Computed values

compound & case & functional & remark & result \\
\hline
Si & substitutional Se, charge +1, spin 1/2, about Td symmetry, nucleus: Si with 4 Si at 2.36 Å, 4.5 Å from the atom with the most spin, mean of 6 alike & HSE06 & the isotropic part lacks core polarization & principal ²⁹Si hyperfine value (smallest in size) -4.20 MHz; principal ²⁹Si hyperfine value (middle in size) -4.43 MHz; principal ²⁹Si hyperfine value (largest in size) -4.47 MHz \\
the reaction Ru(dmbd)(CO)3* → Ru(CH3C(CH2)C(CH2)CH2)(CO)3* + H* on Ru/Si-terminated CsCl-type RuSi(110) & dmbd: 2,3-dimethylbutadiene & RPBE//rev-vdW-DF2 & this method puts whole depositions too far uphill & reaction energy (each species adsorbed separately) 0.27 eV \\